* Si(111) with coverages θ_H = 2/3 and θ_As = 1/3 at strain ε = −1%: LDA (remark: counted from the hydrogen-terminated face) surface stress change Δτ 1.18 N/m
* 3C-SiC(111) Si face with a mixed CN/As (2:1) termination at a strain of −1%: DFT (PBEsol) (remark: counted from the hydrogen-terminated face) surface stress change Δτ -1.57 N/m